Simulation summary

Compound  Space group  Functional  Remark  Average volume per atom [Å³ per atom]
ordered Sn0.25Ge0.625Si0.125  No. 156  HSEsol  -  25
AgCoP  No. 129  DFT-LDA  doubtful  13